DFT results

| crystal | symmetry | method | result |
|---|---|---|---|
| Mg2CdO3 | C2/c, No. 15 | DFT-PBEsol | formation energy from the elements -2.2 eV per atom |
| Pt12PdIn3 | P4/mmm, No. 123 | DFT (r2SCAN) | density of states within about 0.4 eV of the Fermi energy 0.789 states/eV per atom |